Relaxed structures from a DFT study of F on O's site next to Y on Zr's site in ZrSiO4 (I41/amd)

They can include metastable forms and reference structures, such as a clean host or a free molecule. Learned potentials proposed many of the starting structures, and made any amorphous part.

A periodic cell (FO119Si30YZr29, charge +1, net moment 1 μB), relaxed in HSEsol:
180
Lattice="-9.8606 3.2869 -8.9047 3.2869 9.8606 8.9047 9.8606 -3.2869 -8.9047" pbc="T T T"
O 0.003 1.21 -15.904
Si 0.03 0.005 -14.831
O 1.189 3.29 -14.435
O 1.269 0.005 -13.787
Zr 3.328 0.006 -13.366
Si -0.018 3.294 -13.364
O 3.28 2.076 -12.944
F -3.225 2.104 -12.761
O -0.006 2.09 -12.283
O -0.017 4.502 -12.293
Zr 0.092 0.023 -11.913
Si 3.291 3.289 -11.879
Si -3.281 3.438 -11.794
O 2.096 -0.018 -11.451
O 4.514 0.014 -11.462
O 2.071 6.573 -11.452
O -4.506 3.312 -10.798
O -2.063 3.329 -10.785
O 2.083 3.298 -10.807
O 4.5 3.289 -10.811
Si 3.315 0.007 -10.387
Zr -6.599 3.286 -10.385
Zr 0.03 3.314 -10.385
Si 3.284 6.574 -10.385
O 6.57 -1.197 -9.986
O 0.048 1.243 -9.98
O 6.58 1.229 -9.999
O 0.001 5.373 -9.982
O -3.289 1.221 -9.282
O 3.284 1.217 -9.322
O -3.298 5.363 -9.319
O 3.291 5.363 -9.317
O 3.279 7.782 -9.311
Si 6.574 0.021 -8.939
Si -0.039 0.069 -8.892
Zr -3.286 3.295 -8.86
Zr 3.295 3.295 -8.908
Si -0.003 6.577 -8.902
Zr 3.274 9.852 -8.896
O -7.787 3.289 -8.484
O -5.364 3.289 -8.495
O -1.201 3.275 -8.488
O 1.221 3.296 -8.492
O 5.363 3.309 -8.502
O 1.195 -0.037 -7.866
O 5.363 0.046 -7.864
O 7.781 0.04 -7.861
O -1.221 6.546 -7.845
O 1.211 6.547 -7.84
O 5.36 6.582 -7.833
Zr 3.278 -0.003 -7.435
Si -6.57 3.295 -7.422
Si 0.011 3.277 -7.421
Si 6.569 3.323 -7.433
Zr -3.288 6.585 -7.419
Zr 3.281 6.571 -7.416
O -3.288 2.081 -6.991
O 3.298 2.066 -7.008
O -3.279 4.499 -7.003
O 3.295 4.491 -7.008
O 3.279 8.653 -6.993
O -0.009 8.611 -6.452
O 6.569 -2.02 -6.383
O 0.024 2.054 -6.363
O 6.567 2.105 -6.371
O -6.555 4.506 -6.354
O 0.004 4.478 -6.348
O 6.571 4.517 -6.347
Zr 6.573 0.058 -6.048
Si -3.27 3.293 -5.929
Si 3.293 3.28 -5.941
Zr -0.001 6.546 -5.947
Zr -6.576 6.579 -5.939
Zr 6.563 6.593 -5.935
O 2.093 -0.003 -5.54
O 4.535 -0.041 -5.511
O 8.61 -0.027 -5.51
O -4.502 6.585 -5.524
O -2.083 6.577 -5.537
O 2.079 6.561 -5.524
O 4.496 6.58 -5.518
O -4.478 3.299 -4.862
O -2.061 3.276 -4.865
O 2.087 3.272 -4.868
O 4.504 3.282 -4.871
O 8.632 3.279 -4.863
O -2.176 9.879 -4.848
O 2.162 9.89 -4.801
Si 3.299 -0.009 -4.462
Zr 0.013 3.252 -4.457
Zr 6.569 3.323 -4.455
Si -3.286 6.582 -4.46
Y -0.024 9.74 -4.499
Si 3.285 6.575 -4.449
O 6.567 1.193 -4.083
O 0.005 7.653 -4.063
O 0.005 1.186 -4.042
O -0.002 5.274 -4.022
O 6.558 5.374 -4.032
O -6.582 7.782 -4.048
O 6.576 7.794 -4.039
O -3.293 1.212 -3.376
O 3.297 1.204 -3.394
O -3.278 5.37 -3.395
O 3.283 5.357 -3.383
O 9.848 5.361 -3.375
O -3.284 7.789 -3.383
O 3.299 7.779 -3.368
Zr -3.267 3.294 -2.976
Zr 3.285 3.271 -2.978
Zr 9.855 3.293 -2.962
Si -0.004 6.487 -2.966
Si 6.563 6.588 -2.965
Zr -3.302 9.866 -2.974
O 5.363 3.274 -2.559
O 7.773 3.275 -2.556
O -5.367 9.861 -2.551
O -1.204 3.254 -2.548
O 1.221 3.252 -2.549
O -1.173 9.89 -2.503
O 1.338 9.714 -2.303
O 1.202 -0.007 -1.893
O -1.209 6.54 -1.89
O 1.204 6.535 -1.892
O 5.349 6.596 -1.897
O 7.772 6.577 -1.898
Si 0.008 3.262 -1.484
Si 6.567 3.292 -1.48
Zr 3.268 6.526 -1.493
Zr -3.285 6.588 -1.497
Zr 9.853 6.581 -1.481
Si -0.039 9.84 -1.389
O 3.288 2.07 -1.074
O 3.29 4.485 -1.073
O 9.851 4.504 -1.061
O -3.277 8.662 -1.073
O 3.147 8.698 -1.087
O -3.289 11.079 -1.069
O 0.002 2.063 -0.404
O 0.009 4.476 -0.415
O 6.563 4.504 -0.417
O 6.59 8.659 -0.415
O -0.044 8.629 -0.349
Si 3.288 3.274 0
Zr -0.013 6.543 0.01
Zr 6.569 6.58 -0.003
Si -3.291 9.87 0.002
O -2.08 6.59 0.411
O 2.059 6.565 0.405
O 4.465 6.623 0.389
O 8.637 6.611 0.402
O 11.063 6.609 0.401
O 2.076 3.279 1.067
O 4.496 3.286 1.069
O -2.083 9.872 1.078
O 2.052 9.906 1.081
Zr 0.009 3.272 1.476
Si 3.265 6.583 1.478
Si 9.851 6.602 1.472
Zr -0.019 9.854 1.531
O -0.023 5.348 1.903
O 6.536 5.377 1.886
O -0.003 7.773 1.918
O 6.539 7.791 1.887
O 3.274 5.365 2.537
O 3.247 7.79 2.548
O -3.267 11.946 2.554
Si -0.016 6.559 2.976
Si 6.511 6.584 2.965
Zr 3.283 9.848 2.982
O -1.217 9.86 3.395
O 1.205 9.856 3.397
O 1.19 6.557 4.048
O 5.297 6.581 4.027
Zr 3.26 6.568 4.455
Si -0.006 9.86 4.467
O 3.283 8.64 4.867
O 6.57 8.654 5.527
Si 3.28 9.845 5.942
O 2.069 9.851 7.007

A periodic cell (FO119Si30YZr29), relaxed in HSEsol:
180
Lattice="-9.8606 3.2869 -8.9047 3.2869 9.8606 8.9047 9.8606 -3.2869 -8.9047" pbc="T T T"
O 0.016 1.211 -15.914
Si 0.043 0.003 -14.837
O 1.188 3.285 -14.435
O 1.268 0 -13.787
Zr 3.299 0.007 -13.351
Si -0.017 3.283 -13.359
O 3.286 2.082 -12.945
F -3.285 2.144 -12.794
O 0 2.086 -12.275
O -0.015 4.499 -12.296
Si 3.29 3.289 -11.875
Si -3.288 3.452 -11.796
O 2.08 0.003 -11.46
O 4.503 0.008 -11.453
O 2.068 6.571 -11.451
O -4.509 3.325 -10.795
O -2.067 3.329 -10.794
O 2.082 3.295 -10.802
O 4.499 3.285 -10.806
Si 3.286 0.006 -10.39
Zr -6.6 3.289 -10.382
Zr 0.025 3.285 -10.385
Si 3.284 6.573 -10.387
O 6.57 -1.2 -9.986
O 0.022 1.218 -9.962
O 6.577 1.227 -9.999
O 0.002 5.362 -9.984
O -3.287 1.225 -9.291
O 3.278 1.215 -9.318
O -3.295 5.362 -9.32
O 3.292 5.362 -9.318
O 3.28 7.783 -9.316
Si 0.001 -0.001 -8.904
Si 6.573 0.02 -8.938
Zr -3.286 3.285 -8.863
Zr 3.294 3.29 -8.905
Si -0.001 6.567 -8.906
Zr 3.276 9.856 -8.897
O -7.786 3.298 -8.486
O -5.364 3.29 -8.492
O -1.204 3.28 -8.489
O 1.218 3.286 -8.49
O 5.364 3.3 -8.499
O 5.363 0.044 -7.863
O 7.782 0.04 -7.862
O 1.21 -0.005 -7.828
O -1.218 6.542 -7.846
O 1.214 6.547 -7.845
O 5.362 6.581 -7.827
Zr 3.274 -0.003 -7.429
Si -6.571 3.296 -7.419
Si 0.007 3.277 -7.421
Si 6.574 3.322 -7.436
Zr -3.286 6.583 -7.419
Zr 3.285 6.574 -7.418
O -3.286 2.078 -6.993
O 3.302 2.069 -7.003
O -3.287 4.496 -7.002
O 3.295 4.492 -7.008
O 3.299 8.653 -7.008
O 6.57 -2.014 -6.381
O 0.009 2.061 -6.357
O 6.574 2.104 -6.373
O -6.559 4.508 -6.353
O 0.004 4.482 -6.351
O 6.572 4.517 -6.351
O -0.004 8.611 -6.441
Zr 6.572 0.053 -6.045
Si -3.281 3.289 -5.927
Si 3.293 3.283 -5.938
Zr -6.577 6.577 -5.935
Zr 0.001 6.558 -5.946
Zr 6.573 6.596 -5.939
O 2.095 0.001 -5.527
O 4.534 -0.029 -5.507
O 8.61 -0.031 -5.507
O -4.502 6.585 -5.524
O -2.083 6.567 -5.535
O 2.083 6.558 -5.53
O 4.5 6.579 -5.518
O -4.489 3.293 -4.86
O -2.07 3.278 -4.865
O 2.086 3.275 -4.867
O 4.506 3.289 -4.87
O 8.636 3.285 -4.869
O -2.168 9.885 -4.842
O 2.162 9.877 -4.84
Si 3.301 0 -4.453
Zr 0.007 3.256 -4.458
Zr 6.571 3.328 -4.458
Si -3.287 6.578 -4.459
Si 3.286 6.571 -4.452
Y -0.003 9.76 -4.444
O 6.571 1.215 -4.078
O 0 7.652 -4.065
O 0.002 1.19 -4.041
O 0.003 5.275 -4.02
O 6.571 5.374 -4.034
O -6.585 7.783 -4.04
O 6.581 7.79 -4.037
O -3.289 1.208 -3.382
O 3.301 1.214 -3.388
O -3.283 5.366 -3.394
O 3.289 5.358 -3.385
O 9.853 5.36 -3.38
O -3.288 7.783 -3.381
O 3.287 7.776 -3.376
Zr -3.28 3.29 -2.976
Zr 3.284 3.287 -2.968
Zr 9.858 3.286 -2.965
Si 0.002 6.491 -2.965
Si 6.573 6.585 -2.964
Zr -3.289 9.866 -2.97
Zr 3.283 9.858 -2.969
O 5.367 3.281 -2.557
O 7.776 3.278 -2.557
O -5.372 9.862 -2.555
O -1.21 3.261 -2.549
O 1.216 3.255 -2.549
O -1.25 9.876 -2.468
O 1.245 9.875 -2.468
O 1.201 0.001 -1.894
O -1.207 6.54 -1.893
O 1.21 6.54 -1.892
O 5.363 6.578 -1.895
O 7.782 6.577 -1.897
Si 0.002 3.273 -1.485
Si 6.571 3.292 -1.479
Zr -3.284 6.59 -1.497
Zr 3.285 6.575 -1.482
Zr 9.856 6.576 -1.479
Si -0.002 9.867 -1.455
O 3.288 2.077 -1.069
O 3.29 4.495 -1.072
O 9.852 4.497 -1.064
O 3.303 8.645 -1.061
O -3.308 8.655 -1.064
O -3.312 11.086 -1.059
O -0.003 2.071 -0.406
O 0.009 4.486 -0.416
O 6.577 4.501 -0.413
O 0 8.65 -0.388
O 6.575 8.658 -0.413
Si 3.289 3.288 -0.001
Zr 0 6.571 -0.002
Zr 6.572 6.58 0.003
Si -3.293 9.869 0
O -2.076 6.596 0.406
O 2.07 6.572 0.412
O 4.491 6.568 0.417
O 8.645 6.609 0.407
O 11.066 6.607 0.407
O 2.077 3.285 1.068
O 4.497 3.291 1.071
O -2.08 9.867 1.069
O 2.078 9.861 1.073
Zr 0.01 3.278 1.475
Si 3.278 6.571 1.483
Si 9.855 6.6 1.485
Zr -0.001 9.854 1.492
O -0.018 5.353 1.9
O 6.558 5.371 1.894
O -0.003 7.777 1.904
O 6.547 7.789 1.892
O 3.262 5.358 2.549
O 3.269 7.783 2.55
O -3.271 11.945 2.552
Si -0.011 6.566 2.968
Si 6.524 6.581 2.97
Zr 3.287 9.848 2.969
O -1.211 9.858 3.383
O 1.21 9.856 3.386
O 1.193 6.567 4.043
O 5.3 6.573 4.021
Zr 3.268 6.569 4.456
Si -0.002 9.858 4.455
O 3.283 8.642 4.868
O 6.57 8.663 5.534
Si 3.279 9.848 5.939
O 2.07 9.852 7.006
